Calculated properties

Q: What does HSE06 on r2SCAN geometries give for an O atom (bonded to 2 In and 1 Zn; 3.41 Å from the defect) at an O vacancy holding one H (charge +1; as H on metal; the missing O was bonded to 4 In; nearest metals In at 1.9 Å, In at 2.2 Å, In at 2.5 Å, Zn at 2.9 Å and In at 2.9 Å) in indium zinc oxide (amorphous, 1 In per 2 Zn) (remark: such values missed their lab check; a learned potential made the glass)?
A: The nuclear quadrupole coupling constant C_Q of ¹⁷O is 4.73 MHz.

Q: What does rev-vdW-DF2 give for an ordered monolayer of the aminosilane C16H21NSi (O-H* + R-SiMe2(NMe2) → O-SiMe2R* + HNMe2, R = biphenyl-4-yl) on OH/NH-terminated β-Si3N4(0001) (6.0 and 6.0 nm⁻², respectively) (2 molecules/nm², 1 per cell) (remark: this kind of calculation missed its lab check; such tilts were far too large)?
A: The off-normal tilt of the molecular chains is 56 °.

Q: What does HSE06 hybrid DFT give for an interstitial O2 molecule in amorphous In-Ga oxide (In:Ga = 1:2) (at a site beside a void where it rests at charge 0 as a triplet O2 molecule, with O bonded to In at 2.48 Å, and O bonded to no metal, Fermi level at the conduction band minimum, against O2 gas) (remark: a learned potential made the glass; not checked against measurements, and a related check on crystals missed; without dispersion; one site in one model)?
A: The formation energy in charge state 0 is 1.77 eV, the formation energy in charge state -1 is 0.94 eV and the formation energy in charge state -2 is 0.19 eV.

Q: What does rev-vdW-DF2//r2SCAN+rVV10 give for the reaction AlHMe2 → AlMe2* + H* (dissociative adsorption) on bare Rh(111) surface (periodic surface cell, 0.99 nm²) (remark: not checked against measurements; its electronic state is in doubt; r2SCAN+rVV10's magnetism here may be an artefact)?
A: The energy change from the separated reactants to the product, at the best site located is -3.09 eV.

Task: estimate the r2SCAN + T-matrix and Boltzmann transport result for Mg on Ga's site in α-Ga2O3 (R-3c) (charge -1, no free-carrier scattering, 1e20 defects/cm³, averaged over directions) (remark: this method missed its lab check on dopants that give free carriers; the defect's scattering is probably a little low).
Answer: phonon thermal conductivity degradation (T = 300 K) 3.2 % and excess thermal resistivity at 300 K 2.0 m K/kW

Task: estimate the r2SCAN+rVV10 result for tetragonal (P42/nmc) ZrO2 with Sr on 6.25% of the cation sites and compensating vacancies on 3.12% of the O sites (clamped to the polar phase's (111) plane at -2% biaxial strain, in its own lowest orientation, one quasi-random Zr30Sr2O62 cell) (remark: the tetragonal cell is distorted, and is tetragonal only on average).
Answer: average dynamical charge of Sr, Born (transverse) 2.56 e, average dynamical charge of Zr, Born (transverse) 5.38 e and average dynamical charge of O, Born (transverse) -2.69 e

Q: What does rev-vdW-DF2 give for the reaction Al(C2H5)Cl2* → AlCl2* + C2H5* on Al-terminated Al3Ta(110) (remark: this method puts whole depositions too far uphill)?
A: The surface reaction energy ΔE, each adsorbate in its own cell is 0.60 eV.

Task: estimate the detailed balance with unit sticking on rev-vdW-DF2 result for IrF4* on Ir(111) (remark: this method missed its lab check on binding energies).
Answer: log₁₀ of the desorption rate coefficient in s⁻¹ at 200 °C -10.9, log₁₀ of the desorption rate coefficient in s⁻¹ at 300 °C -6.0 and log₁₀ of the desorption rate coefficient in s⁻¹ at 400 °C -2.7

Task: estimate the BEEF-vdW on rescaled rev-vdW-DF2 geometries result for P substituting for one Ta atom at a depth of 3.3 Å in Si-terminated TaSi2(10-12) (P shifts off the site during geometry optimization) (remark: the same calculation in rev-vdW-DF2 missed its lab check on pure metals; metastable, as a structure with a displaced host atom lies lower).
Answer: E_form(P_Ta) with respect to PH3(g) − 3/2 H2(g) and solid Ta 3.29 eV

Q: What does ωB97X-D3(BJ) give for gaseous GaI3⁻ (doublet, anion of: gallium triiodide)?
A: The Ga Hirshfeld charge is 0.05 e, the Hirshfeld (stockholder) charge of each I atom is -0.35 e, the Hirshfeld atomic spin population of gallium is 0.57 and the Hirshfeld ρ_s per I atom is 0.14.

Q: What does r2SCAN with HSE06 band edges give for substitutional Mo on the Zr site in ferroelectric orthorhombic ZrO2 (best-case growth conditions for incorporation, μ_Mo = 0 eV and μ_Zr = -4.85 eV with the elemental standard states as zero) (remark: not checked against measurements)?
A: The formation energy in the -4 charge state with the Fermi level at the valence band maximum is 19.94 eV and the E_form (E_F at midgap) is 0.82 eV.

Task: estimate the DD-RSH-CAM result for a Cl interstitial in zinc tin oxide Zn2SnO4 (No. 91) (remark: a lower state may be missing; a further charge may be stable; this method missed its lab check).
Answer: lowest thermodynamically stable charge state -1 e